Calculated properties

r²SCAN+U gives PrCrTeO6 (P-31c) an electron density-of-states effective mass of 0.82 mₑ, a N_C (300 K) of 1.9e+19 per cm³, a gap to the next-higher conduction band in the same spin channel of 0.05 eV, a hole eff. mass of 7.4 mₑ, a hole density-of-states effective mass of 7.5 mₑ and a N_v at 300 K of 5.2e+20 per cm³.
r2SCAN predicts that Na₃NdBi₂S₆ (C2/m, monoclinic) has an electron density-of-states effective mass of 1.6 mₑ, a N_C (300 K) of 5.2e+19 per cm³, an energy distance from the lowest conduction band to the next of 0.66 eV, a hole eff. mass of 0.78 mₑ, a hole density-of-states effective mass of 1.5 mₑ and a N_v at 300 K of 4.6e+19 per cm³.